Calculated properties

Sr4GaMoO8 (space group Cmmm); r²SCAN+U; average electron effective mass: 1.90 m₀
Mg2AuInS4 (space group I-42m); r2SCAN; average electron effective mass: 0.22 m₀
KBaBP2O8 (space group Cc); r2SCAN; average electron effective mass: 0.57 m₀
KRuHCl6 (space group P-1); r²SCAN+rVV10; average electron effective mass: 6.20 m₀
BaRuO4 (space group P21/c); r2SCAN; average electron effective mass: 18.00 m₀
BaYOsO6 (space group P312); r2SCAN; average electron effective mass: 3.60 m₀
ramsayite (Na2Ti2Si2O9); r2SCAN; average electron effective mass: 14.00 m₀
Ca2Nb2O7 (calcium pyroniobate) (space group Fd-3m); r2SCAN; average electron effective mass: 0.79 m₀
K2Mn(SO4)2·2H2O (space group P-1); r²SCAN+U; average electron effective mass: 0.53 m₀
TlHgUBr6 (space group P-31c); r²SCAN+U; average electron effective mass: 30.00 m₀
RbTiSnCl6 (space group C2); r²SCAN+U+rVV10; average electron effective mass: 16.00 m₀
TbHoSi2O7 (space group C2); r2SCAN; average electron effective mass: 0.53 m₀